With DFT-HSE06, we obtain for substitutional aluminum on the zirconium site paired with hydrogen in an interstitial position in monoclinic zirconia (in its lowest form at each charge) (remark: not checked against measurements) a (0/-2) level relative to the valence band maximum of 4.37 eV, a ∂(ε(0/-2) − E_VBM)/∂P of 3 meV/GPa and a rate of change with pressure of E_C − E_T for the (0/-2) level of -6 meV/GPa. Calculations on interstitial As in α-Si3N4 [P31c] with G0W0@r²SCAN + r²SCAN relaxation energies (remark: a lower state may be missing; an unsure finite-size correction; the host's gap may be too narrow; not converged with the cell's size; not checked against measurements) yield a (+3/+2) level relative to the valence band maximum of 1.00 eV. With DFT-r2SCAN, we obtain for substitutional bismuth on the silicon site in α-quartz silica [P3₂21, no. 154] (in its lowest form at each charge) (remark: a doubtful state; not checked against measurements) an acceptor ionization energy (0/-1) of 2.50 eV, a ∂(ε(0/-1) − E_VBM)/∂P of 70 meV/GPa and a rate of change with pressure of E_C − E_T for the (0/-1) level of 23 meV/GPa. With rev-vdW-DF2, we obtain for tin adatom on a free-standing trigonal-prismatic (2H) WS₂ monolayer (remark: such values missed their lab check) a (+2/+1) level relative to the valence band maximum of -0.39 eV, a (+2/+1) level's depth below the conduction band minimum of 2.25 eV, a defect level ε(+2/+1) with respect to the vacuum level of -6.32 eV, a (+1/0) level relative to the valence band maximum of 0.76 eV, a donor ionization energy (+1/0) of 1.10 eV and a defect level ε(+1/0) with respect to the vacuum level of -5.17 eV. Calculations on hydrogen in an interstitial position paired with the oxygen self-interstitial in c-indium oxide (in its lowest form at each charge) with DFT-r2SCAN (remark: not checked against measurements) yield a (+1/-1) level relative to the valence band maximum of 1.08 eV, a ∂(ε(+1/-1) − E_VBM)/∂P of 0 meV/GPa and a rate of change with pressure of E_C − E_T for the (+1/-1) level of 34 meV/GPa. Calculations on potassium in an interstitial position in rhombohedral indium gallium zinc oxide [R3m, no. 160] with r²SCAN with HSE06 band edges + a hydrogenic model with r²SCAN's band mass (remark: a lower state may be missing; the host's gap may be too narrow) yield a (+1/0) level relative to the valence band maximum of 3.00 eV and a donor ionization energy (+1/0) of 0.03 eV. Calculations on interstitial Cu in HfO2 [Pca21] with DD-RSH-CAM (remark: a lower state may be missing; the carriers may be the host's own; less sure for a partly filled d or f shell; a charge may not be stable; this method missed its lab check) yield a (+3/+2) level relative to the valence band maximum of 0.20 eV and a (+3/+2) level's depth below the conduction band minimum of 6.90 eV. With r²SCAN+rVV10 + SOC, we obtain for Ge on P's site in free-standing monolayer phosphorene (remark: depends on the cell's size; such values missed their lab check) a (+1/0) level relative to the valence band maximum of -0.26 eV, a donor ionization energy (+1/0) of 1.29 eV and a defect level ε(+1/0) with respect to the vacuum level of -5.45 eV.